Calculated properties

- AgFe(SO4)2 [C2/m], (110) surface, ending in O over S and O, from the bulk band edges: hybrid DFT (HSE06) electron affinity χ 7.36 eV
- zinc(II) bromide [No. 142], copper interstitial, in the growth that favours it most: r²SCAN+rVV10 with HSE06 band edges formation energy at the VBM for charge state +1 -1.10 eV, formation energy at the VBM for charge state 0 2.67 eV, formation energy at the VBM for charge state -1 5.99 eV
- yttrium aluminium monoclinic [No. 14], aluminum self-interstitial: r²SCAN with HSE06 band edges (remark: further charges may be stable) emission linewidth at 300 K for hole capture by the 0 charge state 0.71 eV
- Ag0.75Cu2.25AsS4 [No. 31], disordered solid solution: DFT (r2SCAN) ΔE_f -0.23 eV atom⁻¹
- TeV3 [No. 223], (100) slab, half a layer of V termination above V2Te: DFT (r2SCAN) surface energy 1.95 J/m^2
- double perovskite O6SbSr2Y, (001) slab, 2 O termination above YSb, from the bulk band edges: hybrid DFT (HSE06) ionization energy 6.53 eV
- O9S2Sb2 [No. 92], (001) slab, O termination above SbO: DFT (r2SCAN) surface energy 0.15 J/m^2
- TlPrTe2 [R-3m], (10-110) surface, ending in Te over TlPr: r²SCAN+rVV10 surface energy 0.43 J/m^2